Calculated properties

Calculations on NaScGeTe3 (#11) with r2SCAN+rVV10 yield a mean Na Bader volume of 10.8 Å^3, a mean Sc Bader volume of 11.8 Å^3, a mean Ge Bader volume of 21.0 Å^3 and a mean Te Bader volume of 44.5 Å^3.

Calculations on TlEuS2 (#166) with r2SCAN+rVV10 yield an electric field gradient (EFG) Vzz at thallium nuclei of -5.56 ×10²¹ V/m², a ηQ(Tl) of 0.00, an electric field gradient (EFG) Vzz at sulfur nuclei of 3.62 ×10²¹ V/m², a ηQ(S) of 0.00, a modulus of the sulfur nuclear quadrupole coupling e²Qq/h of 6.07 MHz and a highest ν_NQR(S) of 3.04 MHz.